DFT results

harmonic transition-state theory on r2SCAN+rVV10//rev-vdW-DF2 gives decomposition of adsorbed Rh(CH3)Cl2 to adsorbed RhCl2 and adsorbed CH3 on the Rh(111) surface (remark: the same calculation in rev-vdW-DF2 missed its lab check on barriers; the slab's lower magnetic state isn't used) a log10(k_f/s⁻¹) at 200 °C of 8.8, a log10(k_f/s⁻¹) at 300 °C of 9.4, a log10(k_f/s⁻¹) at 400 °C of 9.7 and a 300 °C reverse rate constant per site at unit coverages, log10(k/s⁻¹) of 7.6.